We ran r²SCAN on AlAs (F-43m) at a substitutional C doping level of 3.4×10²⁰ cm⁻³ (As-site dopant fraction x = 1.56%) (periodic array of neutral dopants, at the undoped r2SCAN lattice, no spin-orbit coupling) (remark: the same calculation in HSE06 missed its lab check) and found that its optical effective mass of the undoped host at the same hole concentration in the rigid-band approximation is 0.539 m_e and its unscreened plasma energy E<sub>p</sub> for an equal density of holes in the frozen band structure of the undoped crystal is 0.935 eV.
We ran RPBE on vacant O site near the boundary between SiO<sub>2</sub> and GaN(1-100) (0.7 Å into the amorphous SiO2 from interface 1, total charge 0, reaction: the O vacancy + H2 → 2 H on its cations) (remark: one path at one site in one model; an end point may not be fully relaxed; more than one step, with one saddle converged; the path dips below its end; the end differs between HSE06 and r2SCAN; not checked against measurements) and found that its E<sub>a</sub>,rev is 0.52 eV.
We ran r2SCAN on r2SCAN+rVV10 geometries on a surface In atom (bonded to 5 O, and to O of the adsorbate; 0.8 Å below the adsorbate-free surface's top heavy atom; one of 2 alike) beside intact adsorbed HCOOH on clean bixbyite In<sub>2</sub>O<sub>3</sub>(111) surface (coverage 0.56 per nm²) (remark: at best metastable, as a reacted form is lower; a bond of the surface opens) and found that its ground-state QTAIM charge of In is 1.95 e, its final-state Bader charge of In, including the core-hole charge is 2.38 e and its initial-state In 3d5/2 CLS range over like atoms (max − min) is 0.18 eV.
We ran r2SCAN+rVV10 on the reaction N-SiHCl2* + NH2 → N-SiCl2(NH2)* + H (ligand's substitution by a radical; following N-H* + SiHCl3 → N-SiHCl2* + HCl; the grafted Si is bonded to one NH of the surface) on β-Si<sub>3</sub>N<sub>4</sub>(0001) surface with 6.0 NH<sub>2</sub>/nm² and 6.0 NH/nm² (1.50 nm² cell) and found that its Si-N bond length of the newly formed bond in the product is 1.70 Å.
When a Ga atom (bonded to 6 O at 1.95 to 2.05 Å) in a-InGaO (In:Ga = 1:2) (defect-free, quenched sample 4) is calculated with HSE06 on r2SCAN geometries (remark: such values missed their lab check; a learned potential made the glass), the C_Q(⁷¹Ga) is 10.4 MHz.
When an N atom (in F2HN, which has no bond to the surface; bonded to H and 2 F; donating an H bond to N) of reacted NF3 (split into F2HN (with H from the slab, with no bond to the surface) and F (on Ti)) on NH-terminated TiN(111) (1 ML of NH on the sites of the next N layer) (coverage 1.08 per nm²) is calculated with PBEsol ΔSCF on r2SCAN+rVV10 geometries (remark: not checked against measurements; an idealized termination; other products may be lower; a charge-transfer final state, so the main line may lie higher), the N 1s BE shift from N with 3 bonded F neighbors in NF<sub>3</sub> vapor (WF of the adsorbate-free surface added) is -9.30 eV.
We ran ωB97M-V/C-PCM//B3LYP-D4 on the aqueous reaction in which the HO<sub>2</sub>⁻ anion oxidizes the silicon–germanium bond of the SiGe model cluster SiF<sub>3</sub>-GeH<sub>3</sub> (3 further explicit waters, etchant at 1 mol/L, an alternative to the lowest path found, multistep oxidation) (remark: this method missed its lab check; rough, as a constrained structure stands in for a saddle; ωB97M-V's barriers for Ge and SiGe are far above those from measured etch rates) and found that its ΔG‡ at 25 °C (maximum rise in G from the reactants or any prior minimum) is 61.1 kJ/mol.
We ran ωB97X-D3(BJ) on the transition state of the gas-phase protolysis Mo(CH2CHCH2)Cp(CO)2 + HN(CH3)2 → Mo(N(CH3)2)Cp(CO)2 + CH3CHCH2 (singlet path) and found that its imaginary frequency magnitude is 1065 1/cm and its net charge of the first reactant fragment from Hirshfeld population analysis is 0.03 e.
When a nearest-neighbor Cu<sub>i</sub>–Ca<sub>Hf</sub> pair in monoclinic HfO<sub>2</sub> (charge 0, spin 1/2, about C1 symmetry, nucleus: Hf with 7 O at 2.05 to 2.22 Å and 1 Cu at 2.58 Å, 2.58 Å from the atom with the most spin) is calculated with PBEsol on HSE06 geometries, the site spin magnetisation (Voronoi-cell integration) is -0.004 electrons.
When the recoil ejection of Br from the surface of p(2×2)-reconstructed Si(100) slab (initially adsorbate-free, tilted dimers) with Br added at a surface density of 8.5 nm⁻² (kick along the outward normal to the Br atom, which has 1 Br-Si bond to the surface and is outermost, 1.18 nm² cell at 0 K, one trajectory after a recoil of 3.668 eV, the departing fragment being the kicked atoms with any ligands that hung on them, less any that have broken away) is calculated with r2SCAN molecular dynamics, the force pulling the departing fragment back at t = 17.47 fs is 1.80 eV/Å, the force pulling the departing fragment back at t = 38.66 fs is 2.19 eV/Å, the force pulling the departing fragment back at t = 66.48 fs is 2.25 eV/Å, the force pulling the departing fragment back at t = 126.1 fs is 0.62 eV/Å, the force pulling the departing fragment back at t = 233.42 fs is -1.06 eV/Å and the force pulling the departing fragment back at t = 281.12 fs is 0.71 eV/Å.
When an O atom (bonded to 2 In and 2 Ga; 2.63 Å from the defect) at an O vacancy holding one H (charge -1; as H on metal; the missing O was bonded to 2 In and 2 Ga; nearest metals Ga at 1.8 Å, In at 2.4 Å, Ga at 2.5 Å, In at 3.1 Å and In at 3.3 Å) in non-crystalline In–Ga–Zn oxide with [In]:[Ga]:[Zn] = 2:3:1 is calculated with r²SCAN (remark: not checked against measurements; a learned potential made the glass; it may ionize in a larger cell; metals trap two of the electrons, and in HSE06 such forms are almost never as stable as charge +1; without the cell's charged background, about 0.2 eV higher per unit of positive charge; with the core hole its sign may differ), the O 1s XPS binding energy shift (initial-state approximation) referenced to the mean of all O sites in the defect-free film is 0.22 eV and the O 1s BE shift (initial state only, same atom, defective minus pristine) is -0.09 eV.
When a nearest-neighbor Ti<sub>Hf</sub>–Sr<sub>Hf</sub> pair in HfZrO<sub>4</sub> in Pc (an ordered alloy, in its lowest form at each charge) is calculated with r²SCAN (remark: the pair may not be bound; not checked against measurements), the charge-state transition level (2-/3-) referenced to the VBM is 3.77 eV, the pressure coefficient of ε(-2/-3) − E<sub>V</sub> is 24 meV/GPa and the linear pressure coefficient of E<sub>CBM</sub> − ε(-2/-3) is -11 meV/GPa.
We ran r2SCAN with a full core hole on an O atom (neighbours In at 2.11 Å (which has 5 O), In at 2.12 Å (6 O), In at 2.29 Å (5 O), In at 2.57 Å (6 O); 2.57 Å from the defect) at an O vacancy (charge 0; the missing O was bonded to 3 In; nearest metals In at 1.6 Å, In at 1.9 Å, In at 2.3 Å, In at 3.3 Å and In at 3.5 Å) in amorphous In-Ga oxide (In:Ga = 2:1) (remark: such values missed their lab check; a learned potential made the glass) and found that its O K-edge onset energy relative to that of the same atom in the defect-free cell is -0.32 eV and its O K-edge XANES centroid shift (same atom, with defect minus without) is -0.10 eV.
We ran PBEsol on HSE06 geometries on a nearest-neighbor Vac<sub>La</sub>–Hf<sub>La</sub> pair in hexagonal La<sub>2</sub>O<sub>3</sub> in P-3m1 (charge +1, spin 1/2, about C1 symmetry, nucleus: Hf with 6 O at 2.09 to 2.17 Å, part of the defect, 3.99 Å from the atom with the most spin) (remark: a lower, rearranged state exists; the isotropic part lacks core polarization) and found that its isotropic component of the ¹⁷⁷Hf hyperfine tensor is -0.71 MHz and its dipolar ¹⁷⁷Hf hyperfine coupling constant T (A∥ = a<sub>iso</sub> + 2T) is 0.01 MHz.
We ran GGA-PBEsol on N-doped tetragonal (P42/nmc) Hf<sub>0.5</sub>Zr<sub>0.5</sub>O<sub>2</sub> with N on 3.12% of anion sites and charge-compensating O vacancies on 1.56% of O sites (clamped to the polar phase's (111) plane at -2% biaxial strain, in its own lowest orientation, one quasi-random Hf16Zr16O61N2 cell) (remark: not checked against measurements) and found that its shortest pseudocubic lattice parameter is 5.064 Å, its intermediate edge length of the pseudocubic cell is 5.074 Å and its length of the longest pseudocubic cell edge is 5.137 Å.
When a Ga atom (bonded to 4 O; to 5 O without the defect; 3.91 Å from the defect) at an O vacancy (charge +2; the missing O was bonded to 3 In and 1 Ga; nearest metals Ga at 2.2 Å, In at 2.3 Å, In at 2.8 Å and Ga at 3.9 Å) in non-crystalline In–Ga–Zn oxide with [In]:[Ga]:[Zn] = 10:1:1 is calculated with r²SCAN (remark: such values missed their lab check; a learned potential made the glass; includes a lasting rearrangement of the glass), the C_Q(⁷¹Ga) is -20.6 MHz and the EFG asymmetry parameter η is 0.57.